First-principles data

Task: estimate the r²SCAN with HSE06 band edges result for a Sc_{i} center in KSc2F7 in Cmmm (remark: further charges may be stable).
Answer: transition level above valence band (+3/+2) 5.99 eV, transition level below conduction band (+3/+2) 2.35 eV, transition level above valence band (+2/+1) 7.42 eV and transition level below conduction band (+2/+1) 0.92 eV

Q: What does r²SCAN with HSE06 band edges give for a Ti_{Ta} center in orthorhombic LaTaO4 (remark: further charges may be stable; The perfect crystal gains by a distortion that a defect or a carrier set off in another calculation, so it is probably unstable at 0 K, and these numbers are for the undistorted form)?
A: The transition level above valence band (+3/+1) is 0.93 eV, the transition level below conduction band (+3/+1) is 3.98 eV, the transition level above valence band (+1/-1) is 1.25 eV and the transition level below conduction band (+1/-1) is 3.67 eV.